## clean ruthenium (0001) surface, bis(diethylamino)silane adsorbed on a full inhibitor layer of (dimethylamino)trimethylsilane (bound by SiMe3(NMe2) → SiC5H14N* + ½ H2; 1.9 per nm²), less one molecule per cell,, surface cell area 1.57 nm²
transition-state theory on rev-vdW-DF2//r2SCAN+rVV10 results
remark: not checked against measurements; the inhibitors move aside, over an unknown barrier; with estimated vibrations
Arrhenius activation energy of molecular desorption at 250 °C: 3.32 eV
lg(k_des/s⁻¹), molecular desorption, T = 150 °C: -19.1
lg(k_des/s⁻¹), molecular desorption, T = 250 °C: -11.5
lg(k_des/s⁻¹), molecular desorption, T = 350 °C: -6.4

## OH-terminated amorphous SiO2 (4.1 OH nm⁻²), acetic acid adsorbed, surface cell area 1.45 nm²
transition-state theory on HSE06-D3(BJ)//r2SCAN+rVV10 results
remark: not checked against measurements; one patch of a glass that a learned potential made; the slab has a lower form
Arrhenius activation energy of molecular desorption at 250 °C: 1.01 eV
lg(k_des/s⁻¹), molecular desorption, T = 150 °C: 5.7
lg(k_des/s⁻¹), molecular desorption, T = 250 °C: 8.0
lg(k_des/s⁻¹), molecular desorption, T = 350 °C: 9.6
lg(k_des/s⁻¹), molecular desorption, T = 450 °C: 10.7

## clean copper (111) surface, H2O adsorbed on a full inhibitor layer of acetylacetone (enol) (bound by Hacac → C5H7O2* + ½ H2; 2.7 per nm²), surface cell area 1.48 nm²
transition-state theory on optB88-vdW//r2SCAN+rVV10 results
remark: r2SCAN+rVV10 missed its lab check on layers' densities and losses; includes a rearrangement of the surface
Arrhenius activation energy of molecular desorption at 250 °C: 0.63 eV
lg(k_des/s⁻¹), molecular desorption, T = 150 °C: 9.5
lg(k_des/s⁻¹), molecular desorption, T = 250 °C: 10.9
lg(k_des/s⁻¹), molecular desorption, T = 350 °C: 11.9
lg(k_des/s⁻¹), molecular desorption, T = 450 °C: 12.6

## clean molybdenum (110) surface, bis(ethylcyclopentadienyl)ruthenium adsorbed on a full inhibitor layer of bis(dimethylamino)dimethylsilane (bound by SiMe2(NMe2)2 → SiC6H17N2* + ½ H2; 2.0 per nm²), less one molecule per cell,, surface cell area 1.54 nm²
transition-state theory on rev-vdW-DF2//r2SCAN+rVV10 results
remark: not checked against measurements; with estimated vibrations
Arrhenius activation energy of molecular desorption at 250 °C: 2.10 eV
lg(k_des/s⁻¹), molecular desorption, T = 150 °C: -6.6
lg(k_des/s⁻¹), molecular desorption, T = 250 °C: -1.8
lg(k_des/s⁻¹), molecular desorption, T = 350 °C: 1.4

## OH-terminated amorphous TiO2 (4.1 OH nm⁻²), acetic acid adsorbed, surface cell area 1.46 nm²
transition-state theory on rev-vdW-DF2//r2SCAN+rVV10 results
remark: not checked against measurements; one patch of a glass that a learned potential made
Arrhenius activation energy of molecular desorption at 250 °C: 1.08 eV
lg(k_des/s⁻¹), molecular desorption, T = 150 °C: 5.2
lg(k_des/s⁻¹), molecular desorption, T = 250 °C: 7.7
lg(k_des/s⁻¹), molecular desorption, T = 350 °C: 9.3
lg(k_des/s⁻¹), molecular desorption, T = 450 °C: 10.5

## amorphous Si3N4 with surface densities of 4.3 NH2 and 4.3 NH per nm², pinacolborane adsorbed, surface cell area 1.16 nm²
transition-state theory on optB88-vdW//r2SCAN+rVV10 results
remark: not checked against measurements; one patch of a glass that a learned potential made; the slab has a lower form
Arrhenius activation energy of molecular desorption at 250 °C: 0.89 eV
lg(k_des/s⁻¹), molecular desorption, T = 150 °C: 7.7
lg(k_des/s⁻¹), molecular desorption, T = 250 °C: 9.8
lg(k_des/s⁻¹), molecular desorption, T = 350 °C: 11.1
lg(k_des/s⁻¹), molecular desorption, T = 450 °C: 12.1

## clean tungsten (110) surface, bis(diethylamino)silane adsorbed, surface cell area 1.13 nm²
transition-state theory on r2SCAN+rVV10 results
remark: crowded by its periodic images
Arrhenius activation energy of molecular desorption at 250 °C: 4.04 eV
log10 of the frequency factor for molecular desorption in s⁻¹ at 250 °C: 20.8
lg(k_des/s⁻¹), molecular desorption, T = 150 °C: -27.4
lg(k_des/s⁻¹), molecular desorption, T = 250 °C: -18.1
lg(k_des/s⁻¹), molecular desorption, T = 350 °C: -11.9
lg(k_des/s⁻¹), molecular desorption, T = 450 °C: -7.4

## OH-terminated amorphous HfO2 (6.7 OH nm⁻²), bis(ethylcyclopentadienyl)ruthenium adsorbed on a full inhibitor layer of ethanol (bound by EtOH + OH* → C2H5O* + H2O; 5.9 per nm²), surface cell area 1.19 nm²
transition-state theory on rev-vdW-DF2//r2SCAN+rVV10 results
remark: not checked against measurements; one patch of a glass that a learned potential made; with estimated vibrations
Arrhenius activation energy of molecular desorption at 250 °C: 0.60 eV
lg(k_des/s⁻¹), molecular desorption, T = 150 °C: 11.1
lg(k_des/s⁻¹), molecular desorption, T = 250 °C: 12.5

## OH-terminated amorphous Al2O3 (7.2 OH nm⁻²), dicarbonyl(methylcyclopentadienyl)(nitrosyl)molybdenum adsorbed on a full inhibitor layer of acetic acid (bound by AcOH + OH* → C2H3O2* + H2O; 5.4 per nm²), surface cell area 1.11 nm²
transition-state theory on ωB97M-V//r2SCAN+rVV10 results
remark: not checked against measurements; one patch of a glass that a learned potential made; the reference layer relaxed to a lower form; the slab has a lower form; with estimated vibrations
Arrhenius activation energy of molecular desorption at 250 °C: 0.65 eV
lg(k_des/s⁻¹), molecular desorption, T = 150 °C: 10.1
lg(k_des/s⁻¹), molecular desorption, T = 250 °C: 11.6
lg(k_des/s⁻¹), molecular desorption, T = 350 °C: 12.6